formula & symmetry & method & DOS within ~0.4 eV of E$_F$ [states/eV per atom] & polycrystalline shear modulus in the Voigt-Reuss-Hill approximation [GPa] & polycrystalline Young's modulus (Hill) [GPa] & Poisson's ratio (Voigt–Reuss–Hill average) & longitudinal sound speed in the polycrystalline material [km s⁻¹] & speed of sound (shear waves, polycrystal) [km s⁻¹] \\
\hline
GaNi$_8$Ge$_2$ & Immm, No. 71 & DFT-PBEsol & 0.755 & 72.63 & 193.6 & 0.333 & 5.677 & 2.840 \\